Simulation summary

PBEsol gives a neutral Mg vacancy in MgVSiO5 (Cc, no. 9) (32-atom supercell, elemental reference states) a ΔEf of 3.86 eV.
HSE06 predicts that neutral interstitial H in Sr2PdGa3 (P-6m2, no. 187) (24-atom supercell, elemental reference states) (remark: doubtful: it includes the strain energy of another functional's geometry) has a ΔEf of -0.29 eV.
LDA gives neutral interstitial N in YSiO (R-3m, no. 166) (24-atom supercell, elemental reference states) (remark: doubtful: it includes the strain energy of another functional's geometry) a ΔEf of -0.32 eV.
r²SCAN+D3(BJ)-ATM predicts that a neutral Ga-on-Pt antisite (site 1 of 4) in Ca2Pt7GaP3 (I-4m2, no. 119) (26-atom supercell, elemental reference states) has a ΔEf of 0.96 eV.
PBEsol predicts that a neutral Zn vacancy (next to 1 As and 3 Br) in Zn3AsBr2I (Pm, no. 6) (28-atom supercell, elemental reference states) has a ΔEf of 2.29 eV.
HSE06 predicts that a neutral native Au interstitial in Sr2AuZn3 (Fmmm, no. 69) (36-atom supercell, elemental reference states) (remark: doubtful: it includes the strain energy of another functional's geometry) has a ΔEf of 0.31 eV.
HSE06 predicts that a neutral N vacancy (next to 1 Hf and 5 Ti) in Ti3HfCN3 (Amm2, no. 38) (32-atom supercell, elemental reference states) (remark: doubtful: it includes the strain energy of another functional's geometry) has a ΔEf of 2.80 eV.
PBEsol predicts that a neutral C vacancy (site 1 of 7) in Hf4Zr3C7 (R3m, no. 160) (42-atom supercell, elemental reference states) has a ΔEf of 1.10 eV.